First-principles data

Formula; Space group; Functional; Electrons per atom (filled shells, Fe 3d); Band centre from the Fermi level (filled shells, Fe 3d) [eV]; Electrons per atom (filled shells, Ir 5d); Band centre from the Fermi level (filled shells, Ir 5d) [eV]; Electrons per atom (filled shells, B 2p); Band centre from the Fermi level (filled shells, B 2p) [eV]
Mg2FeIr5B2; P4/mbm; DFT (r2SCAN); 6.4; -3.81; 8.1; -3.29; 2.7; -5.32